Formula, Symmetry, System, Functional, Remark, Result
"the aqueous conversion of [Pb(C2HO4)(H2O)2]⁺ (distorted seesaw, singlet, ligand bound by 2 carboxyl O, protonated at carboxyl O) to [Pb(C2HO4)(H2O)4]⁺ (square pyramidal, singlet, ligand bound by 1 carboxyl O, protonated at carboxyl O)", -, "balanced by liquid water; ligand, in any protonation state: oxalate", PBE0-D3(BJ)/SMD//B3LYP-D4 with no outer waters, not checked against measurements, change in standard Gibbs free energy at 25 °C 15.9 kJ mol⁻¹
RuAl, Pm-3m, "Y migration by the vacancy mechanism, on Ru's site, paired with a vacancy of Ru", RPBE on r²SCAN geometries, not checked against measurements, "Eb(solute–vacancy), with Eb > 0 for attraction 0.19 eV"
In-Ga-O in the amorphous phase (In:Ga at. ratio 3:1), -, "O atom (bonded to 4 In; 2.56 Å from the defect) at an O vacancy holding two H (charge 0; as two H on metals; the missing O was bonded to 4 In; nearest metals In at 2.2 Å, In at 2.2 Å, In at 2.2 Å, In at 2.4 Å and In at 3.7 Å)", LAK on r²SCAN geometries, such values missed their lab check; a learned potential made the glass, ¹⁷O quadrupole coupling C_Q (eQV_zz/h) -1.70 MHz
an O vacancy near the interface of SiO2 on 4H-SiC(1-100), -, "2.0 Å into the amorphous SiO2 from interface 1, at a site bonded to 2 Si", TASK, one site in one model; a nearby site is lower; a lower state of another sort isn't counted; the carrier is trapped on other atoms nearby; the same calculation in HSE06 missed its lab check, (0/-1) charge transition level above the VBM of 4H-SiC 2.86 eV
pristine Ru(0001) slab, -, "band of the skeletal bend at CH bonded to two C and N (mixed with the rock of CH3 bonded to C; the 2nd highest in wavenumber of 3 such; one mode per cell) at the reacting site after the step SiH3(NiPr2) → SiH3* + NiPr2*, 1.0 nm² cell", r²SCAN+rVV10, not checked against measurements; the product may have lower forms, IIR per cell (E ⊥ surface) 0.0 km/mol
BaTiO₃–BaZrO₃ perovskite superlattice with (001) orientation, -, "3 and 1 cation planes in turn, stress-free", DFT-PBEsol, not checked against measurements, formation energy relative to 0.75 perovskite BaTiO₃ + 0.25 perovskite BaZrO₃ 33.0 meV per formula unit
the first transition state in the aqueous cleavage of the Si-O bond of Si(OH)2F-OSiH3 (a cluster model of SiO2) by HF2⁻, -, "2 further explicit waters, etchant at 1 mol/L, associative path; at this point: Si-F forms", B3LYP-D4/C-PCM, -, Si(central)–O(leaving) bond length 1.638 Å; imaginary frequency magnitude 145 cm^-1; internuclear distance of the nascent Si–F bond 2.170 Å; angle between the incoming and leaving groups at the reaction center 82 deg
the sublimation 1/2 Pt2(CO)2Cl4(s) → PtCCl2O(g), -, "molecular crystal, space group P42/m, 2 formula units per primitive cell", rev-vdW-DF2, "this method missed its lab check on differences between like compounds; probably too high, as the crystal has no thermal expansion or disorder", "ΔS_sub(298 K, 1 bar) 198 J/(mol K)"
C segregated at the Σ5 (210)[001] symmetric tilt grain boundary in fcc Ag, -, one solute atom per 0.75 nm², DFT-PBEsol, only its sign in r2SCAN was checked against measurements, "Δ(2γ_int) per solute atom in the Rice-Wang model, solute at its most stable site on either fracture surface (negative = embrittling) 0.00 eV"
TiAlN2, I41/amd, "S migration by the interstitial mechanism, at rest S takes a site of N and pushes that atom out", DFT (r2SCAN), "not checked against measurements; the small cell strains the interstitial, raising its energy; the small cell strains the saddle, raising its energy; a lower path may have been missed; by separate channels that join only at a higher energy", diffusion barrier in the (001) plane without zero-point correction 3.56 eV; migration energy Em within the (001) plane including zero-point energy 3.56 eV
amorphous Ga-Sn-Zn oxide (Ga:Sn:Zn = 1:2:4), -, -, DFT (r2SCAN), a learned potential made the glass; not checked against measurements; sensitive to soft modes, ionic part of the static dielectric constant 9.5
H-terminated Si₀.₅Ge₀.₅(100)-(2×1) (one H per dimer atom), -, "band of the bend of GeH bonded to three Si (2 modes per cell) at the reacting site after the step Si-H* + Hf(NEtMe)4 → Si-Hf(NEtMe)3* + HNEtMe, 1.2 nm² cell", r²SCAN+rVV10, one random arrangement of the alloy; the product may have lower forms, lowest harmonic frequency in the band 570 cm^-1; harmonic wavenumber of the highest mode in the band 598 cm^-1
decomposition of CH₃CH₂OH* to CH₃CHOH* + H* on the (110) surface of molybdenum precovered with ethylbenzene at 1.7 molecules per square nanometer, -, "1.75 nm² cell, PhEt: ethylbenzene", harmonic transition-state theory on r²SCAN+rVV10//rev-vdW-DF2, the same calculation in rev-vdW-DF2 missed its lab check on clean surfaces' barriers; the search may have missed a lower arrangement of the layer; any barrier to entering the layer is left out, "log₁₀ of the reaction probability per gas-surface collision at 300 °C, without blocking by the layer -1.9"
amorphous SiO2 with 2.1 OSiMe3 and 2.1 OH per nm², -, "C atom (in C4H13HfO4; bonded to 3 H and O; C-O 1.44 Å) of reacted Hf(OMe)4 (turned into C4H13HfO4 (with H from the slab, on O)), coverage 0.69 per nm²", r²SCAN+rVV10, "one small patch, and a learned potential made the glass; the surface is metastable, as it has a lower form; other products may be lower", "C–H bond length 1.09 Å; height along the surface normal, measured from the adsorbate-free slab's topmost heavy atom -1.7 Å"
near-interface H interstitial in SiO₂/Si(111), -, "0.1 Å into the amorphous SiO2 from interface 1, bonded to 2 Si at charge +1, bonded to 1 Si at charge -1", HISS, one site in one model; the same calculation in HSE06 missed its lab check, Fermi energy relative to the Si VBM at which charge states +1 and -1 are equally stable 0.95 eV
hexagonal gallium mononitride, -, "Pb_Ga, charge -1, atom: N with 3 Ga at 1.89 Å and 1 Pb at 2.41 Å, 2.4 Å from the defect", PBEsol ΔSCF on r²SCAN geometries, such values missed their lab check, N 1s core-electron binding energy shift (ΔCEBE) relative to the pristine lattice -1.47 eV
cubic titanium(IV) carbide, Fm3̄m, "Pd in solid solution, rich limits set by the pure elements or spontaneous vacancies, ignoring other compounds", DFT (r2SCAN), this method missed its lab check, "activation energy for C-vacancy-mediated diffusion at equilibrium under Ti-rich conditions, referenced to the most stable site 2.66 eV; equilibrium Ea for C-vacancy-assisted diffusion from the ground-state site, C-rich 4.85 eV"
amorphous InGaZnO_x (In/Ga/Zn molar ratio 1/3/6), -, "O atom (bonded to 1 In, 2 Ga and 1 Zn; 2.85 Å from the defect) at an O vacancy holding two H (charge +2; as one H on metal and a hydroxyl; the missing O was bonded to 2 Ga and 1 Zn; nearest metals Ga at 1.8 Å, Ga at 1.9 Å, Zn at 2.6 Å, Zn at 3.2 Å and Ga at 3.4 Å)", LAK on r²SCAN geometries, such values missed their lab check; a learned potential made the glass, ¹⁷O quadrupole coupling C_Q (eQV_zz/h) -4.04 MHz
Ni₂Si as a non-crystalline solid, -, "melt-quenched, begun with parallel moments", DFT-PBEsol, a learned potential made the glass, approximate Ni contribution to the projected density of states at the Fermi level 93 %; approximate Si contribution to the projected density of states at the Fermi level 7 %
Ga-Zn-O in the amorphous phase (Ga:Zn at. ratio 5:1), -, "Ga atom (bonded to 5 O; 2.56 Å from the defect) at interstitial H (charge +1; as a hydroxyl; nearest metals Ga at 2.5 Å, Ga at 2.6 Å, Ga at 2.6 Å, Ga at 2.7 Å and Ga at 3.3 Å)", DFT (r2SCAN), such values missed their lab check; a learned potential made the glass; includes a lasting rearrangement of the glass, NQCC C_Q for Ga-71 -19.8 MHz; asymmetry ηQ of the quadrupole coupling tensor 0.87
amorphous Ga2O3, -, "defect-free, quenched sample 7", LAK ΔSCF on r²SCAN geometries, such values missed their lab check; a learned potential made the glass, avg. O 1s − Ga 2p BE separation shift (sample minus β-Ga₂O₃ crystal) -0.07 eV
"La,Mo-codoped polar orthorhombic ZrO₂ (Pca2₁) with 12.5% La and 6.25% Mo on the cation sites", -, "stress-free, one quasi-random Zr26La4Mo2O64 cell", r²SCAN+rVV10, -, "cell volume normalised by the number of cation sites 35.53 Å^3; average polar distortion amplitude per anion, measured from the fluorite positions 0.247 Å"
reaction Ir(cod)(Cp)* → Ir(cyclo[CCHCHCHCH])(cod)* + H* on Ir(111) precovered with 1.2 (Cp) per nm², -, "1.61 nm² cell, cod: 1,5-cyclooctadiene", rev-vdW-DF2, -, "C-H separation at the saddle point for the dissociating bond 1.50 Å; magnitude of the imaginary vibrational wavenumber at the saddle point, slab kept rigid 767 cm^-1; net atomic Bader charges summed over the adsorbate in the transition state 0.01 e; zero-point energy contribution to the forward activation barrier -0.16 eV"
gaseous WO(OOH)F3, -, -, ωB97X-D3(BJ), -, electric dipole moment 2.56 D